TaPtS5 (Cmcm) was studied in r2SCAN+rVV10, where its closest Pt–S contact distance equals 2.37 Å and its closest Ta–S contact distance equals 2.48 Å.
C22H24Er2O16 (P-1) was studied in r2SCAN+rVV10, where its closest H–O contact distance equals 0.98 Å, its closest H–C contact distance equals 1.08 Å, its closest C–O contact distance equals 1.25 Å, its C–C nearest-neighbor distance equals 1.39 Å and its closest Er–O contact distance equals 2.23 Å.
Zr3TaC4 (Pm-3m) was studied in r2SCAN, where its closest Ta–C contact distance equals 2.32 Å and its closest Zr–C contact distance equals 2.32 Å.
Within r2SCAN+rVV10, ZrSnSe2S2 (Pmn2_1) is found to have a closest Zr–S contact distance of 2.56 Å, a closest Sn–S contact distance of 2.64 Å and a closest Sn–Se contact distance of 2.67 Å.
GaVO4 (C2/m) was studied in r2SCAN, where its closest V–O contact distance equals 1.64 Å and its closest Ga–O contact distance equals 1.88 Å.
Eu2TeBr2 (R-3m) was studied in r2SCAN+rVV10, where its closest Eu–Br contact distance equals 3.02 Å and its closest Eu–Te contact distance equals 3.25 Å.
Cu2Sc2O5 (Pna2_1) was studied in r2SCAN, where its closest Cu–O contact distance equals 1.92 Å and its closest Sc–O contact distance equals 2.07 Å.
Cd2GeSiAs4 (I-4) was studied in r2SCAN+rVV10, where its closest Si–As contact distance equals 2.36 Å, its closest Ge–As contact distance equals 2.44 Å and its closest Cd–As contact distance equals 2.63 Å.
Within r2SCAN, K5Na3Mo4O16 (P1) is found to have a closest Mo–O contact distance of 1.75 Å, a closest Na–O contact distance of 2.30 Å and a closest K–O contact distance of 2.55 Å.
Rb8ThO6 (R-3) was studied in r2SCAN+rVV10, where its closest Th–O contact distance equals 2.40 Å and its closest Rb–O contact distance equals 2.64 Å.
Within r2SCAN+rVV10, Y4CO (P2/m) is found to have a closest Y–C contact distance of 2.44 Å and a closest Y–O contact distance of 2.45 Å.
CeNiSi2 (Cmcm) was studied in r2SCAN, where its closest Ni–Si contact distance equals 2.30 Å and its closest Ce–Si contact distance equals 3.08 Å.